According to r2SCAN+rVV10, Au2 Bi2 Ca1 in P21/m has a density of states at the Fermi level with spin-orbit coupling of 0.21 per eV per atom.

According to r²SCAN, Au1 Nd1 Pb1 in P63/mmc has a density of states at the Fermi level with spin-orbit coupling of 0.36 per eV per atom.

At the r²SCAN level, Ba6 In2 Pt1 in P21/c shows a density of states at the Fermi level with spin-orbit coupling of 0.60 per eV per atom.

At the r²SCAN level, As4 Hf2 Sc1 Y1 in P2/m shows a density of states at the Fermi level with spin-orbit coupling of 0.40 per eV per atom.

According to r²SCAN, Cu3 Mg1 Sn4 Sr2 in P-4m2 has a density of states at the Fermi level with spin-orbit coupling of 0.37 per eV per atom.

According to r²SCAN, Au1 Ge1 Mg2 Sr1 in I4mm has a density of states at the Fermi level with spin-orbit coupling of 0.36 per eV per atom.

At the r²SCAN level, Ti4Pd3Pt in Pmmm shows a density of states at the Fermi level with spin-orbit coupling of 1.16 per eV per atom.

According to r2SCAN+rVV10, Bi1 Ca2 In1 Sb1 in P21/m has a density of states at the Fermi level with spin-orbit coupling of 0.17 per eV per atom.